DFT results

α-PdCl2(110), top Pd atom (originally bonded to 4 Cl) carrying 1 I (the surface has 1 Cl fewer), 1.55 nm² cell / r²SCAN+rVV10 / Bader charge of the Pd atom: 0.55 e / outward displacement of the Pd atom: 0.10 Å / length of the Pd atom's shortest bond to the surface: 2.31 Å / number of the Pd atom's remaining bonds to the surface: 3
HfZrO4 (P-1), Pd on Hf's site, an ordered alloy / r2SCAN meta-GGA / Bader charge of the Pd atom (defect charge 0): 1.53 e / Bader charge of the Pd atom (defect charge -1): 1.32 e / Bader charge of the Pd atom (defect charge -2): 0.93 e / Bader charge of the Pd atom (defect charge -3): 0.62 e / Bader charge of the Pd atom (defect charge -4): 0.11 e